formula  symmetry  functional  splitting of the top two valence bands [eV]
As$_{5}$Te$_{7}$I  No. 8  r²SCAN+rVV10  0.30
KCdAsF$_{6}$  No. 149  r2SCAN meta-GGA  2.09
half-Heusler YAuSn  -  r2SCAN meta-GGA  0.00
Rb$_{2}$ZrAt$_{6}$  No. 225  r²SCAN+rVV10  0.00
Cu2HfTe2S  C2/m  r2SCAN meta-GGA  0.23
Na$_{3}$Bi$_{2}$ScSe$_{6}$  No. 12  r²SCAN+rVV10  0.59
zinc monoantimonide (ZnSb)  No. 14  r²SCAN+rVV10  0.02
CeOSe  No. 129  r2SCAN meta-GGA  0.00
CsSb$_{2}$F$_{7}$  No. 15  r2SCAN meta-GGA  0.15
MgH$_{2}$Se$_{2}$O$_{8}$  No. 14  r2SCAN meta-GGA  0.00
(C6H12N10)Cl2  P-1  r²SCAN+rVV10  0.59
Mg$_{9}$Ge$_{5}$  No. 148  r2SCAN meta-GGA  0.20
CsB$_{7}$O$_{10}$(OH)$_{2}$  No. 15  r2SCAN meta-GGA  0.00
CsNbWO$_{6}$  No. 74  r2SCAN meta-GGA  0.00
KNaGa$_{2}$I$_{4}$  No. 10  r²SCAN+rVV10  0.28
Rb$_{2}$Ni$_{3}$S$_{4}$  No. 69  r2SCAN meta-GGA  0.13